Calculated properties

According to PET-MAD-S 1.6 (machine-learned potential), tetragonal BeS2Zn [P-4m2, No. 115] has an energy of mixing from BeS and ZnS in the F-43m structure of 17.83 meV/atom.